Task: estimate the rev-vdW-DF2 result for Al6Te2Se3S [P3m1].
Answer: electron effective mass 0.41 m_e

Q: What does mBEEF give for URuGa [P-62m]?
A: The magnetic moment is 0.6 μB/atom.

Q: What does HSE06 hybrid DFT give for Cs₅AuO₂Te [P4/mmm, #123] ([001] axis strained uniaxially by +0.75%)?
A: The calculated band gap is 2.2 eV.

Q: What does SCAN+rVV10 give for Ag3ClI2 [Imm2]?
A: The hole mass (harmonic mean over directions) is 0.697 m_e.

Q: What does LDA+SOC give for NaNbS₂ [P6̄m2, #187] ((0001) in-plane biaxial strain of -2%)?
A: The hole mass (harmonic mean over directions) is 0.688 m_e.

Q: What does MACE-MPA-0 (machine-learned potential) give for La2Co2Ga [R-3m]?
A: The bulk modulus is 54 GPa.

Task: estimate the r2SCAN meta-GGA result for pyrite-type SiN₂ ([001] axis strained uniaxially by +1.2%).
Answer: volume 7 Å³/atom

Task: estimate the EV93 result for C18H16Cl2N4Pd [P-1] (at 1 GPa) (remark: doubtful).
Answer: hole mass (harmonic mean over directions) 7.897 m_e

Q: What does r²SCAN+rVV10 give for C₆H₁₂N₂O₄ [P1̄, #2]?
A: The onset of strong absorption (10 per μm) is 4.035 eV, the reflectance at 589 nm is 7.102 %, the refractive index at 589 nm is 1.727, the extinction coefficient at 589 nm is 0.000, the refractive index at 193 nm is 1.772 and the extinction coefficient at 193 nm is 0.029.

Q: What does r2SCAN meta-GGA give for Cu₇Cd [Fm3̄m, #225] (at 5 GPa)?
A: The density of states within about 0.2 eV of the Fermi level is 0.293 states/eV per atom.

Q: What does PET-OMat-S (machine-learned potential) give for Mn₃N₂ [I4/mmm, #139] (biaxially strained by +2% in the (001) plane, cell otherwise fixed) (remark: not the ground state)?
A: The energy relative to the unstrained cell is 8.823 meV/atom and the mean in-plane stress, positive in tension is 6.456 GPa.

Task: estimate the r2SCAN meta-GGA result for B₄NP₂As [P3m1, #156].
Answer: formation energy -0.2 eV/atom

Q: What does r2SCAN meta-GGA give for 2H-Si (shear strain of +1.5% between the [112̄0] and [0001] directions)?
A: The hole mass (harmonic mean over directions) is 0.261 m_e, the energy relative to the unstrained cell is 0.758 meV/atom and the shear stress is 0.804 GPa.
When unstrained Si (Fd-3m) is measured, the hole mass is 0.49 m_e (300 K).

Q: What does DFT (PBEsol) give for Gd₂CrO₆ [I4̄2m, #121]?
A: The largest spin moment on one atom is 6.780 μB.

Task: estimate the DFT (PBEsol) result for Y₅Cu₄Ga [P4/mmm, #123] ([001] axis strained uniaxially by -1.2%).
Answer: density of states within about 0.2 eV of the Fermi level 0.603 states/eV per atom and uniaxial stress, positive in tension -1.246 GPa

Task: estimate the r2SCAN meta-GGA result for Ti₄TaSi₅ [P4/mmm, #123].
Answer: formation energy -0.4 eV/atom

Task: estimate the MACE-MPA-0 (machine-learned potential) result for rocksaline MgWN₂ ((0001) in-plane biaxial strain of +2%).
Answer: energy relative to the unstrained cell 9.911 meV/atom and mean in-plane stress, positive in tension 7.563 GPa

Q: What does r2SCAN meta-GGA give for Sc₂Hf₃N₄ [P3̄m1, #164]?
A: The lattice constant a is 3.200 Å, the lattice constant c is 12.96 Å, the density is 9.847 g/cm³ and the mean distance to the nearest neighbour is 2.238 Å.

Q: What does DFT (PBEsol) give for VNi₇ [Fm3̄m, #225]?
A: The magnetic moment is 0.2 μB/atom.

Q: What does optPBE-vdW give for Ti₆TaAl₅ [Cmmm, #65]?
A: The density of states within about 0.4 eV of the Fermi level is 0.912 states/eV per atom.

Q: What does HSE06 hybrid DFT give for RbB₃S₅ [P1, #1] (constrained to the KB₃S₅ lattice)?
A: The electron effective mass is 1.02 m_e.

Q: What does SevenNet-l3i5 (machine-learned potential) give for MnGeN₂ [R3̄m, #166] (remark: not the ground state)?
A: The bulk modulus is 110 GPa.

Q: What does r2SCAN meta-GGA give for SrN [C2/m] (+6.75% shear strain between [100] and [010])?
A: The density of states within about 0.2 eV of the Fermi level is 0.496 states/eV per atom, the energy relative to the unstrained cell is 6.117 meV/atom and the shear stress is 1.349 GPa.

Q: What does DFT (PBEsol) give for FeCoPdNi [P2/m] (+0.5% biaxial strain in the (001) plane)?
A: The longest distance from Ni to its first shell of neighbours is 2.624 Å and the strain normal to the (001) plane is -0.292 %.

Task: estimate the r2SCAN meta-GGA result for beta-Mn-type Mo₃Al₂C ([111] axis strained uniaxially by +0.8%).
Answer: volume 13 Å³/atom

Task: estimate the SOGGA result for In₄AlN₄Sb [R3m, #160] ((0001) in-plane biaxial strain of -1%).
Answer: density of states within about 0.2 eV of the Fermi level 0.161 states/eV per atom

Task: estimate the PBEsol+D3(BJ) result for MgZnO₂ [R3̄m, #166] (remark: doubtful: it includes the strain energy of another functional's geometry).
Answer: energy relative to the C2/m structure 0.23 meV/atom

Q: What does DFT (PBEsol) give for Ti₂FeN [R3̄m, #166]?
A: The longitudinal speed of sound in a polycrystal is 6.956 km/s, the transverse speed of sound in a polycrystal is 3.575 km/s and the elastic Debye temperature is 530.7 K.

Task: estimate the LAK result for PbCN₂ [P6₃/mmc, #194].
Answer: calculated band gap 0.7 eV

Q: What does MACE-MPA-0 (machine-learned potential) give for InAlGe₂O₇ [C2/m, #12]?
A: The volume is 12 Å³/atom.

Q: What does PET-MAD-S 1.6 (machine-learned potential) give for NbZn₂Al [P4/mmm, #123]?
A: The bulk modulus is 127 GPa.

Q: What does HSE06 hybrid DFT give for B20 CrGe ([111] axis strained uniaxially by -1.5%)?
A: The density of states within about 0.2 eV of the Fermi level is 0.281 states/eV per atom, the spin polarisation near the Fermi level is -100 %, the largest spin moment on one atom is 2.214 μB, the energy relative to the unstrained cell is 92.53 meV/atom and the uniaxial stress, positive in tension is -2.800 GPa.